Compound, Space group, System, Theory, Remark, Highest Γ-point phonon frequency [cm-1]
Y₆AlN₇, "I4/mmm, no. 139", -, PET-OMat-S (machine-learned potential), without LO-TO splitting, 786
TiSSe, -, "sheet, +1% uniaxial strain in its plane, at right angles to a shortest lattice vector", SevenNet-l3i5 (machine-learned potential), without LO-TO splitting, 352
Ti3Se2Te4, P-6m2, -, rVV10, without LO-TO splitting, 264
ScSeS, "P1̄, no. 2", -, r2SCAN, without LO-TO splitting, 306
Hf5IrIn4, P4/mmm, -, PET-OMat-S (machine-learned potential), without LO-TO splitting, 159
Mg2In3, R-3m, -, PBEsol, without LO-TO splitting, 230
MgCd₃Hg₂Te₆, "C2, no. 5", -, PET-OMat-S (machine-learned potential), without LO-TO splitting, 236
Au₂InGa₄, "C2/m, no. 12", -, PET-MAD-S 1.6 (machine-learned potential), without LO-TO splitting, 251